Simulation summary

| Compound | Space group | Case | Functional | Atomic volume [Å^3/atom] |
|---|---|---|---|---|
| ScHfN | P-6m2 | at 7.5 GPa | PET-MAD-S 1.6 (machine-learned potential) | 15 |
| TiWCSi | R3m | +2.4% biaxial strain in the (0001) plane | PET-MAD-S 1.6 (machine-learned potential) | 13 |
| PtFe15 | Pm-3m | +1% uniaxial strain along [001] | MEAM (force field) | 12 |
| Zn2TiSe4 | I-42m | - | DFT-PBEsol | 24 |